Simulation summary

r²SCAN predicts that VRh$_4$Zn$_2$Sn (space group P4/mmm, tetragonal) has a density of states at the Fermi level with spin-orbit coupling of 0.27 per eV per atom.
r²SCAN predicts that CaScSn (space group P4/nmm, tetragonal) has a computed full band gap of the gapped spin channel of 0.47 eV.
HSE predicts that Bi$_{12}$NiO$_{20}$ (space group C2, monoclinic) has a max abs(m) in Ni atomic spheres of 2.01 Bohr magnetons and a max abs(m) in O atomic spheres of 0.49 Bohr magnetons.
r²SCAN gives Y$_8$P$_3$NTe$_4$ (space group R$\bar{3}$m, rhombohedral) a 5s-projected electron count per Te site in the occupied bands of 1.6, a normalized first moment of the occupied Te 5s projected density of states about E$_F$ of -12.18 eV, a 5p-projected electron count per Te site in the occupied bands of 4.6 and a normalized first moment of the occupied Te 5p projected density of states about E$_F$ of -3.75 eV.
r²SCAN predicts that Pd$_5$TlSe (space group P4/mmm, tetragonal) has a plasma frequency of 3.35 eV, a v$_F$,rms of 4.04 ×10⁵ m/s, a ρλ of 19.8 ×10⁻¹⁶ Ω m², an ω$_p$,min of 3.29 eV, a maximum plasma frequency of 3.48 eV and a ρλ product along the best axis of 19.5 ×10⁻¹⁶ Ω m².
r²SCAN gives Pu$_2$C$_2$Br (space group C2/c, monoclinic) a ΔH$_f$ of -0.9 eV per atom.
r²SCAN gives La3Ag2Au4 (space group C2/m) a mean Bader basin volume V$_{Bader}$ of La of 22.2 Å³, a mean Bader basin volume V$_{Bader}$ of Ag of 22.5 Å³ and a mean Bader basin volume V$_{Bader}$ of Au of 26.9 Å³.
r²SCAN predicts that MnMg2YH8 (space group P-3m1) has a density of states effective mass for electrons of 1.1 m_0, an effective conduction band density of states (300 K) of 3e+19 cm⁻³, an energy separation between the two lowest conduction bands of 0.00 eV, a hole mass of 2.9 m_0, a m$_{dh}$* of 11 m_0 and a N$_V$ (300 K) of 9.7e+20 cm⁻³.
r²SCAN predicts that Na$_4$Y$_3$NpS$_8$ (space group R$\bar{3}$m, rhombohedral) has a V$_{zz}$(Y) of 1.71 ×10²¹ V/m² and a (V$_{xx}$ − V$_{yy}$)/V$_{zz}$ at the Y site of 0.13.
r²SCAN predicts that Pb$_3$(SeO$_3$)$_2$Cl$_2$ (space group C2/c, monoclinic) has an elastic stiffness constant C$_{44}$ of 11.4 GPa, an elastic stiffness constant C$_{55}$ of 16.8 GPa, an elastic stiffness constant C$_{66}$ of 27.8 GPa, an elastic stiffness constant C$_{15}$ of 5.6 GPa, an elastic stiffness constant C$_{25}$ of 1.6 GPa and an elastic stiffness constant C$_{35}$ of 12.0 GPa.
r²SCAN predicts that Y$_3$CuAl$_5$ (space group P$\bar{6}$2m, hexagonal) has a shear modulus of 58.3 GPa, an elastic modulus (E) of 142 GPa, a Poisson's ratio σ of 0.22, a crystallographic density D$_x$ of 4.23 g cm⁻³, an inverse volume compressibility of 82.9 GPa and an A$_U$ of 0.60.
r²SCAN gives Pd$_2$ZrTe$_4$ (space group Cmcm, orthorhombic) an abs(C$_Q$) for Zr of 25.8 MHz and a highest ν$_{NQR}$(Zr) of 7.46 MHz.
r²SCAN predicts that FeNi$_6$Pt$_2$ (space group C2/m, monoclinic) has a D(E$_F$) of 0.86 per eV per atom.
r²SCAN+rVV10 gives Cs$_3$InO$_3$ (space group P2$_1$/c, monoclinic) a shear modulus of 11.8 GPa, an elastic modulus (E) of 32.0 GPa, a Poisson's ratio σ of 0.35, a crystallographic density D$_x$ of 5.43 g cm⁻³, an inverse volume compressibility of 34.6 GPa and an A$_U$ of 0.87.
r²SCAN gives Ca$_2$Co$_2$SiC (space group Immm, orthorhombic) a V$_{zz}$(Ca) of 2.65 ×10²¹ V/m², a (V$_{xx}$ − V$_{yy}$)/V$_{zz}$ at the Ca site of 0.91, an abs(C$_Q$) for Ca of 2.62 MHz, a highest ν$_{NQR}$(Ca) of 0.511 MHz, a V$_{zz}$(Co) of -5.45 ×10²¹ V/m² and a (V$_{xx}$ − V$_{yy}$)/V$_{zz}$ at the Co site of 0.62.
r²SCAN predicts that Pd$_4$Zn$_8$In (space group Pmm2, orthorhombic) has an interband imaginary permittivity ε″ at 0.5 eV of 119, an interband imaginary permittivity ε″ at 0.75 eV of 69, an interband imaginary permittivity ε″ at 1 eV of 34, an interband imaginary permittivity ε″ at 1.25 eV of 25, an interband imaginary permittivity ε″ at 1.5 eV of 20 and an interband imaginary permittivity ε″ at 2 eV of 12.